Simulation summary

Task: estimate the r2SCAN meta-GGA result for Cs4Pb3P4S15 in #1.
Answer: E_form -0.83 eV/atom

Q: What does r2SCAN meta-GGA give for CsAuO2 in #15?
A: The E_form is -0.89 eV/atom.

Q: What does r2SCAN meta-GGA give for Hf5Pd4Au2Sn6 in Cm?
A: The E_form is -0.57 eV/atom.

Q: What does r²SCAN+rVV10 give for As2O in #59?
A: The E_form is -0.42 eV/atom.

Q: What does r²SCAN+rVV10 give for TiSnF8 in P-1?
A: The E_form is -3.13 eV/atom.

Q: What does r2SCAN meta-GGA give for Ti2MnRh in P4/mmm (no spin)?
A: The E_form is -0.58 eV/atom.

Task: estimate the r2SCAN meta-GGA result for LaNiCm2O6 in #2.
Answer: E_form -2.94 eV/atom

Q: What does r2SCAN meta-GGA give for Co5Pt in #123?
A: The E_form is -0.03 eV/atom.

Experiment gives MoO2 (P21/c) a formation enthalpy of -588 kJ/mol (298 K).
Q: What does r2SCAN meta-GGA give for monoclinic MoO2 in P21/c?
A: The E_form is -2.11 eV/atom.

Task: estimate the r²SCAN+rVV10 result for LaThTe2Cl3 in #129.
Answer: E_form -2.14 eV/atom

Task: estimate the GGA-PBE result for CsNbCl6 (cesium hexachloroniobate(V)) in #15.
Answer: E_form -1.57 eV/atom

Task: estimate the r2SCAN meta-GGA result for BaGe2 (barium digermanide) in #191.
Answer: E_form -0.54 eV/atom

Q: What does r2SCAN meta-GGA give for WReB in #180 (spin polarisation off)?
A: The E_form is -0.25 eV/atom.

Task: estimate the GGA-PBE result for Sr3SnS in #62.
Answer: E_form -1.13 eV/atom

Q: What does r2SCAN meta-GGA give for Re3MnC in #156?
A: The E_form is 0.07 eV/atom.

Task: estimate the r2SCAN meta-GGA result for KMgP in #194.
Answer: E_form -0.66 eV/atom

Q: What does r2SCAN meta-GGA give for Li3Sn in #166?
A: The E_form is -0.38 eV/atom.

Q: What does r²SCAN+U give for AgVF4 in P21/c?
A: The E_form is -2.53 eV/atom.

Q: What does r²SCAN+D4 give for Li4P2Se6 in #12?
A: The E_form is -0.84 eV/atom.

Q: What does r2SCAN meta-GGA give for BaCd(CO3)2 in #148?
A: The E_form is -1.95 eV/atom.

Task: estimate the r2SCAN meta-GGA result for MgBe2Sb2 in #164.
Answer: E_form -0.04 eV/atom

Q: What does r2SCAN meta-GGA give for BaSr(ClO4)Cl3 in #31?
A: The E_form is -1.72 eV/atom.

Q: What does r2SCAN meta-GGA give for Ti2V3Si in #194 (spin polarisation off)?
A: The E_form is -0.29 eV/atom.

Q: What does HSEsol give for Li3AsSe3 in #160?
A: The E_form is -0.92 eV/atom.

Task: estimate the r²SCAN+U result for NaVWCl6 in #149.
Answer: E_form -1.41 eV/atom

Task: estimate the r²SCAN+rVV10 result for In2SiF6 in #225.
Answer: E_form -2.75 eV/atom

Q: What does r²SCAN+rVV10 give for Rb2CuScF6 in #225?
A: The E_form is -3.19 eV/atom.

Q: What does r2SCAN meta-GGA give for LaIn7 in #123?
A: The E_form is -0.25 eV/atom.

Task: estimate the r2SCAN meta-GGA result for LiNi2SbO6 in #146.
Answer: E_form -1.43 eV/atom

Task: estimate the r2SCAN meta-GGA result for RhH2 in Fm-3m.
Answer: E_form 0.00 eV/atom

Measurements on ScPt (phase not stated) find a formation enthalpy of -209.6 kJ/mol (298 K, high temperature calorimetry).
Q: What does r2SCAN meta-GGA give for ScPt in #62?
A: The E_form is -1.31 eV/atom.

Task: estimate the r2SCAN meta-GGA result for Na2Fe3O6 in P-1.
Answer: E_form -1.66 eV/atom